Calculations on a neutral H monovacancy (4-fold site) in barium calcium titanium hydride BaCa₂Ti₂H₁₄ in #139 (38-atom host supercell, chemical potentials taken from the elemental phases) with PET-OMat-S (machine-learned potential) yield a defect formation enthalpy ΔHf of 0.52 eV. Calculations on YPd₂Zn₄ intermetallic in #136 with r2SCAN+D3(BJ)-ATM yield an average DOS within approximately ±0.4 eV of the Fermi level of 0.344 states/eV per atom. With HSE06 hybrid DFT, we obtain for the (010) surface of Sc2NO in C2/c (12.5 Å film) an average DOS within approximately ±0.2 eV of the Fermi level of 0.304 states/eV per atom. Calculations on a substitutional Bi impurity at the In site (11-fold site) in Ni₂In₃ intermetallic in #164 (substituted fraction x = 1/18) with DFT (PBEsol) yield a substitutional energy of 0.76 eV. With DFT (PBEsol), we obtain for the iron silicide Fe₁₀Si in #12 a vL (polycrystal) of 6.603 km/s, a polycrystalline shear wave velocity of 3.549 km/s and a Debye temperature (elastic) of 534.1 K. With r2SCAN+D3(BJ), we obtain for Sc substituting for Ta (next to 3 S and 3 Se) in Ta2Mo2S5Se3 in P3m1 (1 in 6) a cell length a of 3.315 angstrom, a c-axis length of 25.00 angstrom, an average distance from the impurity site to the 6 nearest atoms of 2.584 angstrom and a volumetric strain based on volume per atom of 1.070 %. With r2SCAN meta-GGA, we obtain for a substitutional Te impurity at the Sb site (site 2 of 4) in CdGa₄Sb₄Se in #8 (substituted fraction x = 1/12) a cell length a of 7.556 angstrom, a lattice parameter b of 4.373 angstrom, a c-axis length of 17.89 angstrom, an average distance from the impurity site to the 4 nearest atoms of 2.765 angstrom and a volumetric strain based on volume per atom of 1.480 %. With HSE12, we obtain for a substitutional Cr impurity at the Co site in iron cobalt indium nitride FeCo₂InN in #10 (substituted fraction x = 1/12) (remark: doubtful: the cells may be in different spin or electronic states, so their differences needn't come from the stated change) a net spin magnetic moment per cell of 32.31 μ_B and a maximum site-projected spin moment of 2.974 μ_B. Calculations on a (100) slab of AsGaIn₂P₂ in #119 (6.1 Å thick layer) with MVS yield an EA of 4.70 eV. With r2SCAN meta-GGA, we obtain for Hf₂Ni₃Cu₄ intermetallic in #12 a separation of the closest pair of atoms of 2.360 angstrom. With MACE-MPA-0 (machine-learned potential), we obtain for a substitutional Ag impurity at the Au site in gold thallium sulfide AuTlS₂ in #127 (substituted fraction x = 1/8) a substitutional energy of 0.62 eV. With HSE06 hybrid DFT, we obtain for the copper zinc aluminum telluride Cu₂ZnAlTe₄ in #42 a computed band gap of 0.00 eV. With r2SCAN meta-GGA, we obtain for a (101̄0) slab of Zr₂V₃Pt intermetallic in #194 (4.4 Å thick layer) a mean nearest-neighbour distance of 2.462 angstrom, a film thickness t from the outermost nuclear positions of 2.800 angstrom and a separation of the closest pair of atoms of 2.241 angstrom. Calculations on W substituting for Hf (13-fold site) in Hf5Te4 in I4/m (1 in 15) with DFT (PBEsol) yield an average DOS within approximately ±0.4 eV of the Fermi level of 0.505 states/eV per atom. Calculations on C₃GaGe₈Sn₆ in #1 (distant dopant pair) with r2SCAN-L yield an average DOS within approximately ±0.4 eV of the Fermi level of 0.118 states/eV per atom. With DD-r2SCANH, we obtain for a neutral Sb-on-Cd antisite in CsKCd2Sb2 in P-3m1 (24-atom cell) a computed HOMO-LUMO energy gap ΔEHL of 0.000 eV. Calculations on a neutral Te vacancy in CsRbTe in F-43m (24-atom cell) with r2SCAN meta-GGA yield an average displacement of first-nearest-neighbor atoms away from the defect site of 0.092 angstrom and a maximum displacement of a host atom from its unrelaxed position of 0.200 angstrom. Calculations on a (010) slab of barium tungsten oxide Ba₃WO₆ in #12 (12.1 Å thick layer) with r2SCAN meta-GGA yield an ionisation energy of 4.82 eV. With r2SCAN meta-GGA, we obtain for neutral Ge on the Ir site (site 2 of 3) in lanthanum iron iridium germanide La₂FeIr₄Ge₃ in #115 (supercell size: 30 atoms) (remark: not the ground state) an average displacement of first-nearest-neighbor atoms away from the defect site of 0.073 angstrom and a maximum displacement of a host atom from its unrelaxed position of 0.078 angstrom. Calculations on the sodium lithium oxide NaLi₃O₄ in #8 with DFT (PBEsol) yield an electron band mass of 1.19 m0. Calculations on a neutral P self-interstitial in PS₂Y₃ in #164 (supercell size: 24 atoms) with DFT-LDA yield an average DOS within approximately ±0.4 eV of the Fermi level of 0.270 states/eV per atom. With BEEF-vdW, we obtain for the (001) surface of Fe6Co in I4/mmm (9.8 Å film) (remark: doubtful: it includes the strain energy of another functional's geometry) a surface energy σ of 2.41 J m⁻². Calculations on a substitutional N impurity at the O site in B₂CoO₆Sn in #148 (substituted fraction x = 1/18) with DFT-LDA (remark: doubtful: the moment doesn't fit the electron count, so bands are partly filled on this k-mesh) yield a net spin magnetic moment per cell of 9.896 μ_B and a maximum site-projected spin moment of 2.670 μ_B. With DFT (PBEsol), we obtain for a (010) slab of As₄Ga₂In₃Sb in #8 (8.5 Å thick layer) an EA of 3.93 eV. Calculations on BeHg3S4 in P-43m with r2SCAN meta-GGA yield a hole effective mass mh* harmonically averaged over directions of 0.883 m0. With DFT-LDA, we obtain for a neutral In interstitial in InGa3Se4Te2 in Cm (30-atom cell, from the pure elements) (remark: doubtful: it includes the strain energy of another functional's geometry) a defect formation enthalpy ΔHf of 0.92 eV. Calculations on a neutral Ba monovacancy in barium nickel tin antimonide BaNi₂SnSb in #129 (30-atom host supercell, chemical potentials taken from the elemental phases) with DFT (PBEsol) yield a defect formation enthalpy ΔHf of 3.61 eV. With DFT (PBEsol), we obtain for a substitutional Ce impurity at the Zr site in cubic perovskite BaO₃Zr (substituted fraction x = 1/7) a substitutional energy of 1.27 eV. Calculations on a (010) slab of cesium silver chloride Cs₂AgCl₇ in #139 (3.8 Å thick layer) with DFT (PBEsol) yield an ionisation energy of 6.29 eV. Calculations on a substitutional Au impurity at the Ir site (site 1 of 2) in Ru₃Ir₂ intermetallic in #187 (doped with 6.25% gold) with vdW-DF yield an average DOS within approximately ±0.4 eV of the Fermi level of 0.942 states/eV per atom. With PBEsol+DMFT, we obtain for a (101) slab of V₂Fe₃Al intermetallic in #123 (10.8 Å thick layer) a maximum PM-phase persistent d-shell moment of 1.320 μ_B, a maximum equal-time d-shell moment of 2.118 μ_B and a quasiparticle mass enhancement of 2.015. With r2SCAN meta-GGA, we obtain for Y2CoAl in P4/mmm an average DOS within approximately ±0.2 eV of the Fermi level of 0.454 states/eV per atom, a Fermi-surface average of vF of 4.313 10⁵ m/s, a degree of spin polarisation around EF of 5.51 % and a maximum site-projected spin moment of 1.563 μ_B.